DFT results

- Zn<sub>2</sub>Pt<sub>2</sub>NiCoTi<sub>2</sub> (P-4m2): DFT (r2SCAN) EFG V<sub>zz</sub> (Ti) -0.37 ×10²¹ V/m², Ti-site field-gradient asymmetry parameter 0.87, magnitude of e²qQ/h at the Ti site 2.22 MHz, highest-frequency Ti NQR line 0.436 MHz, EFG V<sub>zz</sub> (Co) -0.02 ×10²¹ V/m², EFG V<sub>zz</sub> (Zn) -0.13 ×10²¹ V/m²
- Fe<sub>3</sub>Tl<sub>6</sub>Br<sub>14</sub> (P1): r2SCAN+U+rVV10 total spin magnetic moment with spin-orbit coupling 4.00 μB per formula unit